Sn_Al at the Σ5(310)[001] STGB in NiAl (CsCl structure), 3.86 solute atoms per nm² by r²SCAN → closest Sn-Ni approach 2.68 Å, shortest Sn–Sn interatomic distance 2.86 Å, closest Sn-Al approach 2.99 Å, expansion normal to the boundary relative to the clean boundary 0.14 Å